Calculated properties

crystal & symmetry & case & functional & remark & result \\
\hline
FePd2Pt & Fmmm & spins ferromagnetic & PBE & - & volume 14.7 Å³/atom \\
tetragonal AlO3Y & I4/mcm, #140 & - & PBEsol+D3(BJ)-ATM & - & computed band gap 3.63 eV \\
K2Na4MnO5 & Cmcm & - & PBE+U & - & net moment 0.25 μB/atom \\
L21 Co2SiV & - & cell parameters taken from Co2FeSi & PBEsol & - & net moment 0.67 μB/atom \\
rhombohedral O6Pb2SnZr & R3m, #160 & - & LDA & - & lowest optical phonon at the zone centre (negative if imaginary) -106.1 cm⁻¹ \\
tetragonal AuGaO4Sr2 & P4/mmm, #123 & - & SevenNet-0 (machine-learned potential) & without LO-TO splitting & top optical phonon 454 cm-1 \\
Ta2CoCuSn2 & P3m1 & on the lattice of Hf2CoCuSn2 & PBEsol & - & computed band gap 0.00 eV \\
cubic Co6In16RhZr6 & Fm-3m, #225 & - & PBE & - & energy of formation -0.10 eV/atom \\
rhombohedral ordered Hg0.2Zn0.8S & R3m, #160 & - & PET-OMat-S (machine-learned potential) & - & energy of formation -0.66 eV/atom \\
rhombohedral AsGa4InSb4 & R3m, #160 & +1% equibiaxial strain in (0001) & PBEsol & - & strain normal to the (0001) plane -0.539 % \\
rhombohedral ordered AlP0.5Sb0.5 & R3m, #160 & 0.5 GPa & PBE & - & lowest optical phonon at the zone centre (negative if imaginary) 73.77 cm⁻¹ \\
tetragonal Cd3Pb3S2Se4 & P4mm, #99 & (110) plane strained biaxially by +1.6%, remaining dimensions unchanged & r2SCAN & - & energy relative to the unstrained cell 4.436 meV/atom; mean in-plane stress, positive in tension 1.795 GPa \\